| formula | symmetry | system | functional | remark | result |
|---|---|---|---|---|---|
| intermetallic Y6Pt13Ga4 | Im-3m, cubic | - | r²SCAN | - | density of states within about 0.4 eV of the Fermi energy 0.349 states/eV per atom |
| HfZr2S6 | P-31m | - | r²SCAN+D3(BJ) | - | unit-cell edge length a 6.327 Å; cell parameter along the c axis 5.847 Å; volumetric mass density 4.532 g/cm3; mean nearest-neighbour distance 2.541 Å; mean nearest-neighbour (NN) distance of zirconium for a coordination number of 6 2.562 Å |
| Ag4SiSe4 | Cm | (010) surface, 4.4 Å film | GGA-PBEsol | - | E_surf 0.44 J m⁻² |
| intermetallic Ta3W | R-3m, rhombohedral | neutral H at an interstitial site (H_i), W-rich environment, 32 atoms per supercell | HSE | doubtful: it includes the strain energy of another functional's geometry | formation enthalpy -0.37 eV |
| RuCo4Si5 (ruthenium cobalt silicide) | P4/mmm, tetragonal | - | GGA-PBEsol | - | unit-cell edge length a 2.841 Å; cell parameter along the c axis 13.38 Å |
| AuNiSb | F-43m | Ag substituting for Au, 1 in 8 | rSCAN | - | density of states within about 0.4 eV of the Fermi energy 0.532 states/eV per atom |
| CrB-type LaGa | Cmcm | (100) surface, 4.5 Å film | MS-PBEl | - | work function Φ 2.51 eV |
| Ta2NbW9 | Immm | - | r²SCAN | - | density of states within about 0.4 eV of the Fermi energy 0.393 states/eV per atom; Voigt–Reuss–Hill shear modulus 125.9 GPa; Young's modulus (Voigt–Reuss–Hill average) 329.6 GPa; Poisson's ratio (Voigt–Reuss–Hill average) 0.309; longitudinal wave velocity of the polycrystalline aggregate 5.046 km/s; polycrystalline shear wave velocity 2.652 km/s |